DFT results

| crystal | space group | functional | result |
|---|---|---|---|
| Na4Pu3MoN8 (sodium plutonium molybdenum nitride) | Cm | r2SCAN shifted to the HSE06 gap | refractive index n at 46° from [100] (λ = 589 nm) 2.53; n (λ = 589 nm, E at 12° to c) 2.70; refractive index along the b axis at 589 nm 3.09 |
| Sr2MgBr6 (strontium magnesium bromide) | P21/c | HSE06 hybrid DFT | calculated E_g^dir 5.61 eV; calculated energy gap including spin-orbit interaction 5.46 eV; calculated direct band gap with SOC 5.46 eV |
| RbPbNbS4 (rubidium lead niobium sulfide) | P21/m | r2SCAN+rVV10 | shortest Nb–S distance 2.27 Å; shortest Pb–S distance 2.92 Å; shortest Rb–S distance 3.31 Å |
| CuNiP2O7 | C2 | HSE06 hybrid DFT | calculated E_g^dir 3.51 eV |
| Zr3NiAl2N (zirconium nickel aluminum nitride) | Fd-3m | r2SCAN meta-GGA | second-order elastic constant C11 318 GPa; second-order elastic constant C12 84.6 GPa; second-order elastic constant C44 113 GPa |
| C6H8FeN4O3 | P-1 | r2SCAN+rVV10 shifted to the HSE06 gap | photon energy hν at the 1 per micron onset of direct absorption 3.25 eV; calculated absorption edge offset above E_g 0.08 eV; photon energy hν at the 10 per micron onset of direct absorption 3.34 eV; absorption coefficient at 589 nm from direct transitions 0.00 per μm; ideal PCE at 0.5 μm absorber thickness (direct transitions only) 2.4 % |
| intermetallic Au2InSn3 | Ibam | r2SCAN meta-GGA | shortest Au–In distance 2.69 Å; shortest Au–Sn distance 2.83 Å |
| intermetallic Hf3Nb3Sn2 | R32 | r2SCAN meta-GGA | Sn 5p electron count per atom (filled states) 2.9; mean energy of the filled tin 5p states measured from the Fermi level -3.22 eV |
| Sn5TeSe5 | C2/m | r2SCAN+rVV10 | volume per atom 28.1 Å^3/atom |
| Sc2NiAl4Si2 (scandium nickel aluminum silicide) | I4/mmm | r2SCAN meta-GGA | Sc 3d projected DOS at the Fermi level (states/eV per Sc atom) 0.67; Ni 3d projected DOS at the Fermi level (states/eV per Ni atom) 0.18; Al 3p projected DOS at the Fermi level (states/eV per Al atom) 0.14; Si 3p projected DOS at the Fermi level (states/eV per Si atom) 0.20 |
| YTiSbO6 | P-31c | r2SCAN meta-GGA | B_0 162 GPa |
| TiNi4Zn | F-43m | r2SCAN meta-GGA | first-neighbor distance r(Ni–Ni) 2.32 Å; shortest Ni–Zn distance 2.73 Å; shortest Ti–Ni distance 2.73 Å |
| intermetallic Mg2Zr2Pt3 | R3m | r2SCAN meta-GGA | plasma frequency ω_p 1.44 eV; RMS Fermi velocity 3.65 ×10⁵ m/s; product of electrical resistivity ρ and carrier mean free path λ 89.5 ×10⁻¹⁶ Ω m²; min. plasma freq. 1.40 eV; Drude plasma energy (maximum over directions) 1.52 eV; resistivity–mean free path product along the best axis 80.9 ×10⁻¹⁶ Ω m² |
| C26H22N4O4 | P-1 | r2SCAN+rVV10 shifted to the HSE06 gap | photon energy hν at the 1 per micron onset of direct absorption 3.05 eV; calculated absorption edge offset above E_g 0.16 eV; photon energy hν at the 10 per micron onset of direct absorption 3.05 eV; absorption coefficient at 589 nm from direct transitions 0.00 per μm; ideal PCE at 0.5 μm absorber thickness (direct transitions only) 3.7 % |
| CrBe12 | I4/mmm | r2SCAN meta-GGA | DOS(E_F) 0.19 per eV per atom |
| CsTlSnCl6 | P312 | r2SCAN+rVV10 | shortest Sn–Cl distance 2.45 Å; shortest Tl–Cl distance 3.17 Å; shortest Cs–Cl distance 3.43 Å |